DFT results

- TiTaCo2Al2Ni2 (Cm): BEEF-vdW (remark: doubtful: it includes the strain energy of another functional's geometry) alloy formation enthalpy from the Pmm2 parent compounds TiTaCo2Al4 and TiTaCo2Ni4 -16.65 meV atom⁻¹
- Pd4Cu5 (010) (Immm), d_slab = 8.0 Å: DFT (r2SCAN) mean nearest-neighbor separation 2.534 Å, height difference between the highest and lowest nuclei in the film 6.777 Å, smallest interatomic separation 2.430 Å
- NbMoPt2Al4 (Pmm2), V(Pt)[0] (next to 6 Al, 2 Mo, 2 Nb and 2 Pt), supercell size: 32 atoms: DFT (r2SCAN) average nearest-neighbor outward relaxation at the defect site -0.060 Å, largest displacement magnitude among host-lattice atoms 1.135 Å
- M'-type YbTaO4 (010), d_slab = 10.7 Å: DFT (r2SCAN) (remark: 4f levels left out) EA 3.41 eV
- BaCaZnS3 (Cmcm), neutral Ca vacancy, 36-atom cell: DFT (r2SCAN) (remark: doubtful: the moment doesn't fit the electron count, so bands are partly filled on this k-mesh) net μ_spin per cell 1.501 μB, largest single-site spin moment (m_max) 0.176 μB
- CaMgSn (P4/nmm), Bi substituting for Sn, 1 in 8: hybrid DFT (HSE06) (remark: doubtful: it includes the strain energy of another functional's geometry) substitution energy E_sub -0.03 eV
- HfZr3 (Pmm2), neutral Zr interstitial, 32-atom cell: r2SCAN+SOC DOS within ~0.4 eV of EF 1.020 states/eV per atom
- GeSiO4 (010) (Cmmm), d_slab = 9.2 Å: hybrid DFT (HSE06) EA 4.61 eV
- TiPt2SSe5 (P3m1): MS1 DOS within ~0.4 eV of EF 0.163 states/eV per atom
- TaNbMo4P6 (P-6m2): DFT (r2SCAN) lattice parameter a 3.260 Å, lattice constant c 19.41 Å
- YbNi4P2 (P42/mnm), (001) surface, 5.3 Å film: hybrid DFT (HSE06) E_vac − EF 3.93 eV
- Lu4B3C4 (P2/m), Si substituting for C (site 2 of 2), 1 in 16: hybrid DFT (HSE06) (remark: doubtful: the cells may differ in a second way, such as a distortion that only some of them made, so their differences needn't come from the stated change) substitution energy E_sub 3.06 eV
- TaW5Au2 (P-4m2): HSE12 (remark: doubtful: it includes the strain energy of another functional's geometry) alloy formation enthalpy from the Pm-3n parent compounds W3Au and Ta3Au 6.235 meV atom⁻¹
- HfMo2CrN4 (Pm), V(N)[0] (site 4 of 8), 32 atoms per supercell, pure elements as reference: DFT (r2SCAN) formation energy E_f 2.36 eV
- Sr4YSe5 (I4/m), Sr(i)[0], 30 atoms per supercell, pure elements as reference: DFT-LDA (remark: doubtful: it includes the strain energy of another functional's geometry) formation energy E_f 3.39 eV
- Mg2Ge (P4/nmm), Cd(Mg) (12-fold site), 1-in-16 replacement: DFT (r2SCAN) substitution energy E_sub 0.45 eV